Simulation summary

Within r2SCAN meta-GGA, neutral gold on the antimony site in hexagonal Ti4AuC2Sb [P-6m2] (32-atom cell, μi = μi(pure element)) is found to have a formation enthalpy of -0.7 eV.

Within r2SCAN+D3(BJ), a neutral Hf interstitial in Hf2S3Se [Pm] (24-atom cell, from the pure elements) is found to have a formation enthalpy of -0.9 eV.

A neutral Se-on-Te antisite in Ge4S2SeTe [R3m] (32-atom cell, from the pure elements) was studied in r2SCAN meta-GGA, where its formation enthalpy equals -0.4 eV.

Within HSE06 hybrid DFT, a neutral Ta vacancy in TaRuPt2 [P4/mmm] (32-atom cell, from the pure elements) (remark: doubtful: it includes the strain energy of another functional's geometry) is found to have a formation enthalpy of 3.9 eV.

Within r2SCAN meta-GGA, neutral copper on the selenium site in tetragonal Cs4KCuO2Se [P4/mmm] (36-atom cell, μi = μi(pure element)) is found to have a formation enthalpy of 5.2 eV.

A neutral Pt-on-Sn antisite in NbPt6Sn [P4/mmm] (32-atom cell, from the pure elements) was studied in r2SCAN meta-GGA, where its formation enthalpy equals 0.4 eV.

Within MACE-MPA-0 (machine-learned potential), a neutral vacant lead site (6-fold site) in rhombohedral Pb2AsI [R3m] (28-atom cell, μi = μi(pure element)) is found to have a formation enthalpy of 0.9 eV.

A neutral vacant carbon site (next to 1 Ta and 5 Ti) in orthorhombic TaTi3C4 [Cmmm] (48-atom cell, μi = μi(pure element)) was studied in DFT (PBEsol) (remark: doubtful), where its formation enthalpy equals 0.7 eV.

A neutral vacant phosphorus site (site 2 of 2) in rhombohedral Al5P2Sb3 [R3m] (70-atom cell, μi = μi(pure element)) was studied in DFT-LDA (remark: doubtful: it includes the strain energy of another functional's geometry), where its formation enthalpy equals 3.4 eV.

Within r2SCAN+SOC, a neutral vacant cadmium site (site 2 of 4) in trigonal Cd2ZnSSe2 [P3m1] (36-atom cell, μi = μi(pure element)) (remark: doubtful: it includes the strain energy of another functional's geometry) is found to have a formation enthalpy of 4.3 eV.

A neutral vacant germanium site (site 2 of 3) in orthorhombic Si6CGe5 [C222] (24-atom cell, μi = μi(pure element)) was studied in HSE06 hybrid DFT (remark: doubtful: it includes the strain energy of another functional's geometry), where its formation enthalpy equals 3.7 eV.

Within SevenNet-l3i5 (machine-learned potential), a neutral vacant oxygen site in rhombohedral Zr6AlO [R-3] (32-atom cell, μi = μi(pure element)) is found to have a formation enthalpy of 6.0 eV.

Within r2SCAN+rVV10, a neutral O interstitial in Al [Fm-3m] (27-atom cell, from the pure elements) (remark: doubtful: it includes the strain energy of another functional's geometry) is found to have a formation enthalpy of -3.8 eV.

Within HSE06 hybrid DFT, a neutral vacant oxygen site (3-fold site) in orthorhombic BiTaO4 [Pnc2] (24-atom cell, μi = μi(pure element)) (remark: doubtful: it includes the strain energy of another functional's geometry) is found to have a formation enthalpy of 4.5 eV.

Within HSE06 hybrid DFT, a neutral vacant bismuth site in tetragonal MgAu2Bi [P4/mmm] (32-atom cell, μi = μi(pure element)) (remark: doubtful: it includes the strain energy of another functional's geometry) is found to have a formation enthalpy of 0.5 eV.

Within OFR2, neutral interstitial lanthanum in tetragonal La2Pd4Zn3In [P-4m2] (30-atom cell, μi = μi(pure element)) (remark: doubtful: it includes the strain energy of another functional's geometry) is found to have a formation enthalpy of 2.6 eV.

A neutral vacant tin site in tetragonal Pd2CuSn [P4/mmm] (32-atom cell, μi = μi(pure element)) was studied in r2SCAN+rVV10, where its formation enthalpy equals 1.8 eV.

A neutral Bi-on-S antisite in RhBiS2 [R-3m] (28-atom cell, from the pure elements) was studied in r2SCAN+SOC (remark: doubtful: it includes the strain energy of another functional's geometry), where its formation enthalpy equals 2.2 eV.

Within BEEF-vdW, a neutral vacant tantalum site in tetragonal TaZnAl2 [P4/mmm] (32-atom cell, μi = μi(pure element)) is found to have a formation enthalpy of -0.2 eV.

Within PBEsol+D3(BJ), a neutral Li vacancy (site 1 of 2) in Cs2Li3GaO4 [Ibam] (40-atom cell, from the pure elements) (remark: doubtful: it includes the strain energy of another functional's geometry) is found to have a formation enthalpy of 4.2 eV.

Within r2SCAN meta-GGA, a neutral O vacancy (next to 2 Pt and 1 Sn) in SnPtO4 [P2/m] (24-atom cell, from the pure elements) (remark: doubtful: it includes the strain energy of another functional's geometry) is found to have a formation enthalpy of 3.1 eV.

Neutral gallium on the magnesium site (next to 8 Au) in monoclinic Mg5Au6Ga [C2/m] (24-atom cell, μi = μi(pure element)) was studied in r2SCAN meta-GGA, where its formation enthalpy equals 1.2 eV.

Neutral interstitial selenium in triclinic Hf3Sn2Se5Te5 [P1] (30-atom cell, μi = μi(pure element)) was studied in SevenNet-0 (machine-learned potential) (remark: doubtful: it includes the strain energy of another functional's geometry), where its formation enthalpy equals 0.5 eV.

Within HSE06 hybrid DFT, a neutral vacant nickel site (12-fold site) in orthorhombic Ni2Si [Pmmn] (Si-rich limit, 36-atom supercell) (remark: doubtful: it includes the strain energy of another functional's geometry) is found to have a formation enthalpy of 0.3 eV.

Within r2SCAN+rVV10, neutral nickel on the cobalt site in rhombohedral Ru2CoNi2Al3 [R3m] (32-atom cell, μi = μi(pure element)) (remark: doubtful: it includes the strain energy of another functional's geometry) is found to have a formation enthalpy of -0.1 eV.

Within r2SCAN+D3(BJ)-ATM, a neutral Mg vacancy (site 2 of 2) in Mg2Cd3HgTe6 [P3m1] (36-atom cell, from the pure elements) is found to have a formation enthalpy of 4.2 eV.

A neutral vacant cobalt site in orthorhombic W3CoB3 [Cmcm] (42-atom cell, μi = μi(pure element)) was studied in PET-OMat-S (machine-learned potential), where its formation enthalpy equals 2.0 eV.

Within MS2, a neutral vacant lead site in trigonal Pb2SnSe2Te [P-3m1] (24-atom cell, μi = μi(pure element)) (remark: doubtful: it includes the strain energy of another functional's geometry) is found to have a formation enthalpy of 1.2 eV.

Within SevenNet-l3i5 (machine-learned potential), a neutral vacant iron site (site 4 of 4) in cubic Fe15Co [Pm-3m] (Fe-rich limit, 32-atom supercell) is found to have a formation enthalpy of 1.4 eV.

A neutral He interstitial in Ti2VB2 [P4/mbm] (30-atom cell, from the pure elements) was studied in OFR2 (remark: doubtful: it includes the strain energy of another functional's geometry), where its formation enthalpy equals 3.0 eV.

Neutral vanadium on the ruthenium site (site 1 of 3) in monoclinic V2Ru3Ir3 [Pm] (32-atom cell, μi = μi(pure element)) was studied in DFT-LDA (remark: doubtful: it includes the strain energy of another functional's geometry), where its formation enthalpy equals -0.5 eV.

A neutral Sr interstitial in SrCu3Ge2 [P63/mmc] (36-atom cell, from the pure elements) was studied in r2SCAN meta-GGA, where its formation enthalpy equals 2.6 eV.